[HSE06] cubic indium phosphide [F-43m, No. 216], As_In defect: closest arsenic–phosphorus distance, charge state +2 = 2.38 Å, displacement of As from the lattice site in charge state +2 = 0.00 Å
[HSE06] zinc-blende BP [F-43m], As on B's site: closest arsenic–phosphorus distance, charge state +1 = 2.24 Å, displacement of As from the lattice site in charge state +1 = 0.03 Å, closest arsenic–phosphorus distance, charge state 0 = 2.25 Å, displacement of As from the lattice site in charge state 0 = 0.09 Å
[r2SCAN] zinc-blende AlP [F-43m], interstitial As (remark: the guest may have taken a host atom's site): closest arsenic–phosphorus distance, charge state +3 = 2.35 Å